Simulation summary

With scalar-relativistic MP2, we obtain for an isolated pair of neutral Zn and Xe atoms (lowest electronic state found, relative to the separate atoms) (remark: not checked against measurements) an interaction energy ΔE$_{int}$ at 2.8 Å of 0.554 eV, an interaction energy ΔE$_{int}$ at 3 Å of 0.308 eV, an interaction energy ΔE$_{int}$ at 3.25 Å of 0.133 eV, an interaction energy ΔE$_{int}$ at 3.5 Å of 0.044 eV and an interaction energy ΔE$_{int}$ at 3.75 Å of 0.001 eV.